With r2SCAN+rVV10, we obtain for Ga2GeTe4 in I4 a calculated density of 5.68 g/cm3, an energy above the convex hull of competing phases of 95 meV per atom and an energy of cohesion of 3.08 eV/atom.

Calculations on trigonal GaAlGeSiAs2 in P3m1 with r²SCAN yield a calculated density of 4.30 g/cm3, an energy above the convex hull of competing phases of 34 meV per atom and an energy of cohesion of 3.78 eV/atom.

With r²SCAN, we obtain for cubic CaLaO2 (calcium lanthanum oxide) in Fd-3m a calculated density of 5.67 g/cm3, an energy above the convex hull of competing phases of 89 meV per atom, an energy of cohesion of 5.98 eV/atom and a DOS at the Fermi level of 0.29 per eV per atom.

With r²SCAN, we obtain for trigonal La8Al2W14O51 (lanthanum aluminum tungsten oxide) in P-3 a calculated density of 7.73 g/cm3, an energy of cohesion of 6.68 eV/atom and a DOS at the Fermi level of 0.154 per eV per atom.

Calculations on rhombohedral CdPt3O7 (cadmium platinum oxide) in R-3 with r²SCAN yield a calculated density of 9.09 g/cm3, an energy above the convex hull of competing phases of 75 meV per atom and an energy of cohesion of 4.16 eV/atom.

With r²SCAN, we obtain for rhombohedral Ti3B4N in R-3m a calculated density of 4.75 g/cm3, an energy above the convex hull of competing phases of 54 meV per atom, an energy of cohesion of 6.70 eV/atom and a DOS at the Fermi level of 0.34 per eV per atom.

With r²SCAN, we obtain for hexagonal Ti2BeB3 (titanium beryllium boride) in P6/mmm a calculated density of 4.18 g/cm3, an energy above the convex hull of competing phases of 41 meV per atom, an energy of cohesion of 6.13 eV/atom and a DOS at the Fermi level of 0.23 per eV per atom.

With r2SCAN+rVV10, we obtain for Ag3Sn2Si3P6 in I-43m a calculated density of 4.96 g/cm3, an energy above the convex hull of competing phases of -58 meV per atom and an energy of cohesion of 3.90 eV/atom.

With r2SCAN+U, we obtain for BaNd2CuO5 in Pnma a calculated density of 7.01 g/cm3 and an energy above the convex hull of competing phases of 13 meV per atom.

Calculations on orthorhombic LaHfSi4C2N5 in Cmc2_1 with r²SCAN yield a calculated density of 5.79 g/cm3, an energy above the convex hull of competing phases of 22 meV per atom and an energy of cohesion of 6.46 eV/atom.

With vdW-DF3-opt2, we obtain for rhombohedral LiBC (lithium borocarbide) in R3m a calculated density of 2.03 g/cm3.

Calculations on hexagonal Mg3TeSe2 in P6_3/mmc with r2SCAN+rVV10 yield a calculated density of 4.48 g/cm3, an energy above the convex hull of competing phases of 39 meV per atom and an energy of cohesion of 3.51 eV/atom.